compound, space group, case, theory, remark, result
LaPdMnGe₂ (lanthanum palladium manganese germanide), "I4̄m2, No. 119", -, PBEsol+DMFT, -, maximum PM-phase persistent d-shell moment 3.510 Bohr magnetons; largest equal-time local magnetic moment of any d shell 3.664 Bohr magnetons
Ti₃InN (titanium indium nitride), "C2/m, No. 12", "(1 0 0)-oriented surface, 13.3-Å-thick slab", WC, -, theoretical band gap 0.00 eV
KLiBr2, Cmcm, -, GGA-PBEsol, -, average electron effective mass 0.37 m_0
magnesium tetraboride, "Pnma, No. 62", "P incorporated on the B sublattice (6-fold site), 1 out of 32", HSE, -, theoretical E_LUMO − E_HOMO 0.000 eV
TiZrSrBaO₆, "F4̄3m, No. 216", -, GGA-PBEsol, -, mean atomic volume 13.2 A^3/atom
double perovskite WCoCa₂O₆, -, "neutral Co vacancy, simulation box of 40 atoms", BEEF-vdW, "doubtful: the run may have ended in a false, metastable or unconverged electronic or spin state", theoretical E_LUMO − E_HOMO 0.000 eV
Ti₂GeN, "P6₃/mmc, No. 194", -, GGA-PBEsol, -, C33 318.1 GPa; C44 134.4 GPa; Poisson's ratio (Hill) 0.272
(1 0 1) intermetallic Sc₃RhNi₂ surface, "P4/mmm, No. 123", 9.0-Å-thick slab, HSE, -, E_vac − E_F 3.52 eV
GaSF, -, atomically thin sheet, HSE, doubtful, electron affinity χ 3.18 eV
intermetallic Sc₂Rh₄ZnGa, "P4/mmm, No. 123", "neutral antisite Rh on the Sc sublattice (site 1 of 2), simulation box of 32 atoms", HSE, -, density of states within about 0.4 eV of the Fermi energy 0.261 states/eV per atom
rock-salt indium(III) arsenide, -, "Pb incorporated on the In sublattice, 1 out of 16", HSE, -, density of states within about 0.4 eV of the Fermi energy 0.478 states/eV per atom
ordered PbTe₀.₅Se₀.₅, "Pmma, No. 51", -, GGA-PBEsol, -, enthalpy of mixing ΔH_mix from the Cmcm end members PbTe and PbSe 32.66 meV/atom
Sn₃Pb₄S₅Se₂, "Cm, No. 8", "neutral antisite Pb on the Sn sublattice (site 3 of 3), 42-atom supercell, referenced to the pure elements", r2SCAN-L, doubtful: it includes the strain energy of another functional's geometry, energy of formation -0.55 eV
(112̄0) ordered ScSe₀.₅S₀.₅ surface, "P6₃/mmc, No. 194", 9.2-Å-thick slab, SevenNet-l3i5 (machine-learned potential), -, γ_surf 0.85 J m-2
MgVO₃ (magnesium vanadium oxide), "Cmcm, No. 63", "Ni incorporated on the Mg sublattice, 1 out of 6", r2SCAN+rVV10, -, net magnetic moment of the simulation cell (spin only) 8 Bohr magnetons; largest local spin magnetic moment μ_spin 1.642 Bohr magnetons
(1 0 0) intermetallic V₅Al₃ surface, "I4/mmm, No. 139", 5.5-Å-thick slab, HSE, doubtful: it includes the strain energy of another functional's geometry, γ_surf 2.21 J m-2
Hf₄Ir₃RhAs₄ (hafnium iridium rhodium arsenide), "P4̄3m, No. 215", -, LAK, -, mean atomic volume 19.1 A^3/atom
intermetallic MgTiRh₄Zn₂, "P4/mmm, No. 123", "neutral antisite Rh on the Mg sublattice, simulation box of 32 atoms", rev-vdW-DF2, -, density of states within about 0.4 eV of the Fermi energy 0.538 states/eV per atom
(112̄0) intermetallic Mg₂PtSn surface, "P6₃/mmc, No. 194", 11.5-Å-thick slab, rMS-RPBEl, doubtful: it includes the strain energy of another functional's geometry, γ_surf 0.85 J m-2
Ti₂NbGe₂ (titanium niobium germanide), "P4/mbm, No. 127", "(1 0 0)-oriented surface, 13.6-Å-thick slab", HSEsol, -, theoretical band gap 0.00 eV
intermetallic Mg₃RhAg, "Cmcm, No. 63", -, r²SCAN, -, lattice constant a 4.585 Å; lattice parameter b 16.33 Å; c 4.590 Å
IrSnS₄ (iridium tin sulfide), "C2/m, No. 12", -, HSE12, -, theoretical band gap 0.00 eV
PdRuF₆ (palladium ruthenium fluoride), "R3̄, No. 148", "Fe incorporated on the Ru sublattice, 1 out of 4", r²SCAN, "doubtful: the run may have ended in a false, metastable or unconverged electronic or spin state", substitutional energy -2.46 eV
Ca2Cu2Si, C2/c, "(010) surface, 11.0 Å film", GGA-PBEsol, -, E_vac − E_F 3.20 eV
intermetallic Sc₂CuGa₂, "P4/mbm, No. 127", "neutral Sc vacancy, 30-atom supercell, referenced to the pure elements", GGA-PBEsol, -, energy of formation 3.23 eV
Mg₅NiO₆ (magnesium nickel oxide), "C2/m, No. 12", "neutral Mg vacancy (site 1 of 3), simulation box of 36 atoms", optPBE-vdW, -, net magnetic moment of the simulation cell (spin only) 4 Bohr magnetons; largest local spin magnetic moment μ_spin 1.218 Bohr magnetons
Li2BaSrP2, C2/m, -, GGA-PBEsol, -, "Hill shear modulus 34.27 GPa; Young's modulus (Voigt–Reuss–Hill average) 82.09 GPa; Poisson's ratio (Hill) 0.198; longitudinal sound velocity v_l (polycrystalline) 5.018 km s⁻¹; speed of sound (shear waves, polycrystal) 3.081 km s⁻¹; Debye characteristic temperature from elastic data 355.7 K"
Sr₂Pt₃AgSb₄ (strontium platinum silver antimonide), "C222, No. 21", "Ba incorporated on the Sr sublattice, 1 out of 6", r²SCAN, -, lattice constant a 6.660 Å; lattice parameter b 6.658 Å; c 10.85 Å; mean distance between the dopant and its 16 nearest neighbours 3.609 Å; volume change per atom 0.727 %
intermetallic Hf₅Co₂Pt, "Fmmm, No. 69", "Ag incorporated on the Pt sublattice, 1 out of 4", BEEF-vdW, -, density of states within about 0.4 eV of the Fermi energy 0.989 states/eV per atom
intermetallic IrCoCuAl, -, "film with its surfaces parallel to the (110) planes, thickness of about 8 Å, with substitution of the outermost Al by Ga", DFT-LDA, -, density of states within about 0.2 eV of the Fermi energy 1.151 states/eV per atom; degree of spin polarisation around E_F -59.91 %; largest local spin magnetic moment μ_spin 1.370 Bohr magnetons
In2SeS, -, sheet, r²SCAN, -, average electron effective mass 0.23 m_0
Nb₂WVS₈ (niobium tungsten vanadium sulfide), "Pmm2, No. 25", -, HSE06+D3(BJ), doubtful, net magnetization 0.21 μB/atom